First-principles data

1. Al7P2As5 (R3m, #160), ε_biax = -1% in the (0001) plane: DFT (LDA) (remark: doubtful) conduction-band effective mass 0.35 m0
2. HfZrTi2O8 (Pm), +0.8% biaxial strain in the (001) plane: DFT (PBE) conduction-band effective mass 1.06 m0
3. Cs2PdI6 (I4/mmm), +1% biaxial strain in the (001) plane: DFT (PBEsol) (remark: doubtful: the gap is so narrow that the bands may be inverted) conduction-band effective mass 0.15 m0
4. WMoO6 (P4/nmm, #129): SCAN (remark: doubtful) conduction-band effective mass 0.25 m0
5. Al3PAs2 (Imm2, #44): DFT (LDA) (remark: doubtful) conduction-band effective mass 0.31 m0
6. Pb2SnTiO6 (P4mm): DFT (PBE) conduction-band effective mass 0.53 m0
7. Sr2MgWO6 (I4/m), -2.4% biaxial strain in the (001) plane: GLLB-SC (remark: doubtful) conduction-band effective mass 1.84 m0
8. NaLiSe2 (P3m1, #156): PBE+D3(BJ)-ATM conduction-band effective mass 0.21 m0